With RPBE on rescaled rev-vdW-DF2 geometries, we obtain for As_Ta defect at a depth of 0.6 Å in N-terminated ε-TaN(10-11) (As relaxes off the site) (remark: the same calculation in rev-vdW-DF2 missed its lab check on pure metals; metastable, as the impurity lies lower away from the site) a reaction energy of As-for-Ta substitution by AsH3 gas, with 3/2 H2(g) and solid Ta as by-products of 1.06 eV.
With BEEF-vdW on rescaled rev-vdW-DF2 geometries, we obtain for TiN(100) with one Ti at 0.2 Å depth replaced by Sn (Sn relaxes off the site) (remark: the same calculation in rev-vdW-DF2 missed its lab check on pure metals) a substitution energy referenced to solid α-Sn and solid Ti of 3.16 eV and a segregation energy relative to the equivalent site 4.2 Å below the surface (negative if this site is favored) of -3.65 eV.
With r2SCAN meta-GGA, we obtain for In on Ni's site in amorphous Ni50Zr50 (mean over sites) (remark: not checked against measurements; a learned potential made the glass; only 2 sites gave a value) a substitutional formation energy referenced to bulk In and bulk Ni of 1.02 eV.
With r2SCAN meta-GGA, we obtain for potassium in place of an molybdenum atom in amorphous Mo2C (mean over sites) (remark: not checked against measurements; a learned potential made the glass) a substitutional formation energy referenced to bulk K and bulk Mo of 5.06 eV.
With PBEsol on r2SCAN geometries, we obtain for tin in place of an palladium atom in amorphous Pd80Si20 (mean over sites) (remark: not checked against measurements; a learned potential made the glass) a substitutional formation energy referenced to bulk Sn and bulk Pd of -0.15 eV.
Calculations on Sn on Nb's site in amorphous Ni60Nb40 (mean over sites) with RPBE on r2SCAN geometries (remark: not checked against measurements; a learned potential made the glass; only 2 sites gave a value) yield a substitutional formation energy referenced to bulk Sn and bulk Nb of -0.04 eV.
With RPBE on rescaled rev-vdW-DF2 geometries, we obtain for Nb substituting for one Cu atom at a depth of 1.8 Å in Cu(100) (remark: the same calculation in rev-vdW-DF2 missed its lab check on pure metals) an E_sub (Nb replacing Cu, solid Nb and Cu as references) of 1.01 eV and a segregation energy relative to the equivalent site 5.4 Å below the surface (negative if this site is favored) of -0.06 eV.
With PBEsol on r2SCAN geometries, we obtain for rhenium in place of an zirconium atom in amorphous Ru50Zr50 (mean over sites) (remark: not checked against measurements; a learned potential made the glass; only 1 site gave a value) a substitutional formation energy referenced to bulk Re and bulk Zr of 1.98 eV.
Calculations on vanadium in place of an ruthenium atom in amorphous Ru37Ta37N26 (mean over sites) with PBEsol on r2SCAN geometries (remark: not checked against measurements; a learned potential made the glass; only 2 sites gave a value) yield a substitutional formation energy referenced to bulk V and bulk Ru of -0.10 eV.
With RPBE on rescaled rev-vdW-DF2 geometries, we obtain for a single I_Sc defect 4.8 Å beneath the Sc-terminated ScSi(010) surface (axes c < a < b) (remark: the same calculation in rev-vdW-DF2 missed its lab check on pure metals; run without spin, though it may be magnetic; metastable, as a structure with a displaced host atom lies lower) a substitution energy of I for Sc (I referenced to gas-phase HI minus ½ H2, Sc to solid Sc) of 4.36 eV.
Calculations on Hf substituting for one Ru atom at a depth of 4.2 Å in Al/Ru-terminated RuAl(110) with r2SCAN+rVV10 on rescaled rev-vdW-DF2 geometries (remark: the same calculation in rev-vdW-DF2 missed its lab check on pure metals; the slab may have a lower magnetic state) yield an E_sub (Hf replacing Ru, solid Hf and Ru as references) of 0.17 eV.
Calculations on hafnium in place of an tungsten atom in amorphous Ni55W45 (mean over sites) with RPBE on r2SCAN geometries (remark: not checked against measurements; a learned potential made the glass; only 1 site gave a value) yield a substitutional formation energy referenced to bulk Hf and bulk W of -0.73 eV.
Calculations on Si-terminated Mo3Si(110) with one Mo atom 4.1 Å below the surface replaced by H (H sits at the side of the vacancy, whose formation is included) with RPBE on rescaled rev-vdW-DF2 geometries (remark: the same calculation in rev-vdW-DF2 missed its lab check on pure metals) yield a substitutional energy of H in place of Mo (H from ½ H2 gas, Mo to bulk Mo) of 2.13 eV.
With RPBE on rescaled rev-vdW-DF2 geometries, we obtain for Sb_Ti in the outermost plane of the mixed Si/Ti-terminated C54-TiSi2(131) surface (axes a < b < c) (remark: the same calculation in rev-vdW-DF2 missed its lab check on pure metals; metastable, as the impurity lies lower away from the site) a reaction energy of Sb-for-Ti substitution by SbH3 gas, with 3/2 H2(g) and solid Ti as by-products of 0.23 eV and a segregation energy relative to the equivalent site 4.6 Å below the surface (negative if this site is favored) of -3.24 eV.
Calculations on indium in place of an zirconium atom in amorphous ZrB2 (mean over sites) with PBEsol on r2SCAN geometries (remark: not checked against measurements; a learned potential made the glass) yield a substitutional formation energy referenced to bulk In and bulk Zr of 3.27 eV.
With r2SCAN meta-GGA, we obtain for silver in place of an tantalum atom in amorphous Ta39Al14N47 (mean over sites) (remark: not checked against measurements; a learned potential made the glass) a substitutional formation energy referenced to bulk Ag and bulk Ta of 2.67 eV.
Calculations on one Pd atom filling a single Al vacancy in the top atomic layer of the Al-terminated (110) facet of Al3Ta with BEEF-vdW on rescaled rev-vdW-DF2 geometries (remark: the same calculation in rev-vdW-DF2 missed its lab check on pure metals) yield an E_sub (Pd replacing Al, solid Pd and Al as references) of -0.34 eV and a segregation energy relative to the equivalent site 5.3 Å below the surface (negative if this site is favored) of -0.18 eV.
Calculations on one hydrogen atom replacing a host atom 5.2 Å beneath the (100) face of ferromagnetic nickel (H sits at the side of the vacancy, whose formation is included) with RPBE on rescaled rev-vdW-DF2 geometries (remark: the same calculation in rev-vdW-DF2 missed its lab check on pure metals) yield a substitutional energy of H in place of Ni (H from ½ H2 gas, Ni to FM bulk Ni) of 1.36 eV.
Calculations on platinum in place of an titanium atom in amorphous Ti47N33O20 (mean over sites) with PBEsol on r2SCAN geometries (remark: not checked against measurements; a learned potential made the glass) yield a substitutional formation energy referenced to bulk Pt and bulk Ti of 3.88 eV.
Calculations on Rh substituted for one Si atom in the top plane of the Si-terminated MnP-type RhSi(011) surface (axes b < a < c) with r2SCAN+rVV10 on rescaled rev-vdW-DF2 geometries (remark: the same calculation in rev-vdW-DF2 missed its lab check on pure metals) yield an E_sub (Rh replacing Si, solid Rh and Si as references) of 2.58 eV and a segregation energy relative to the equivalent site 4.2 Å below the surface (negative if this site is favored) of -0.96 eV.
With PBEsol on r2SCAN geometries, we obtain for indium in place of an ruthenium atom in amorphous Ru72B28 (mean over sites) (remark: not checked against measurements; a learned potential made the glass) a substitutional formation energy referenced to bulk In and bulk Ru of 0.77 eV.
Calculations on Nb in place of one Co atom 2.1 Å below the Al/Co-terminated CoAl(110) surface with RPBE on rescaled rev-vdW-DF2 geometries (remark: the same calculation in rev-vdW-DF2 missed its lab check on pure metals; run without spin, though it may be magnetic) yield a reaction energy for substituting Nb for Co, consuming solid Nb and forming ferromagnetic solid Co of 1.24 eV and a segregation energy relative to the equivalent site 4.1 Å below the surface (negative if this site is favored) of -1.28 eV.
Calculations on a single Hf_Al defect 5.7 Å beneath the Al-terminated NiAl(100) surface with r2SCAN+rVV10 on rescaled rev-vdW-DF2 geometries (remark: the same calculation in rev-vdW-DF2 missed its lab check on pure metals; the clean slab may be magnetic) yield an E_sub (Hf replacing Al, solid Hf and Al as references) of 1.05 eV.
Calculations on hafnium replacing one silicon atom in the outermost layer of the (0001) surface of Ti5Si3 terminated by silicon and titanium with BEEF-vdW on rescaled rev-vdW-DF2 geometries (remark: the same calculation in rev-vdW-DF2 missed its lab check on pure metals) yield an E_sub (Hf replacing Si, solid Hf and Si as references) of 2.76 eV and a segregation energy relative to the equivalent site 5.1 Å below the surface (negative if this site is favored) of -1.11 eV.